Calculated properties

Pd4Si (P4/nmm) (+3.6% [100]/[001] shear strain) was studied in PBEsol, where its density of states N(E) averaged over approximately E_F ± 0.2 eV equals 0.393 states/eV per atom, its elastic strain energy equals 3.455 meV/atom and its tangential stress equals 2.049 GPa.
Within r2SCAN+rVV10, IrPbTe4 (P2/m) is found to have an elastic-constant Debye temperature T_D of 196.8 K.
Pb2AlNbO6 (Fm-3m) was studied in MS0, where its calculated band gap equals 2.8 eV.
Within PET-OMat-S (machine-learned potential), MgZn4S3Te2 (R3m) is found to have a lowest zone-center optical phonon frequency (negative if imaginary) of 25.97 cm^-1.
Within HSEsol, Sc2SbTe (Pmmn) is found to have a volume of 25 A^3/atom.
Within SOGGA, TiMoAs2 (Pmc21) is found to have a density of states N(E) averaged over approximately E_F ± 0.2 eV of 0.414 states/eV per atom.
Within rev-vdW-DF2, HfTi2PdNi3As4 (Pm) is found to have a density of states N(E) averaged over approximately E_F ± 0.4 eV of 0.412 states/eV per atom.
Within LDA, Mg3STe2 (Imm2) (remark: doubtful: it includes the strain energy of another functional's geometry) is found to have a ΔH_f of -1.0 eV atom⁻¹.